Calculations on tetragonal Sc$_2$ZnIn in P4/mmm (+2.25% [100]/[001] shear strain) with DFT (PBEsol) yield a density of states within about 0.2 eV of the Fermi level of 0.754 states/eV per atom, a mean Fermi velocity of 2.765 10⁵ m/s, an energy relative to the unstrained cell of 2.328 meV/atom and a shear stress of 1.676 GPa. Calculations on orthorhombic Ba$_3$SSe$_2$ in Immm with SCAN (remark: doubtful: it includes the strain energy of another functional's geometry) yield an energy of formation of -2.38 eV per atom.